Simulation summary

ScMo₅ (space group No. 65) | vdW-DF | calculated electronic band gap: 0.0 eV
Ag₂ZnSiTe₄ (space group No. 82) | GW (G0W0 from r²SCAN) | calculated electronic band gap: 1.6 eV
AlSeAt (space group No. 12) | LDA | calculated electronic band gap: 1.0 eV
ZrSe2 (space group R-3m) | LDA | calculated electronic band gap: 0.2 eV; vs expt.: ZrSe2 (phase not stated): band gap 1.2 eV (single crystal, 298 K, indirect, E perpendicular to c, optical transmission)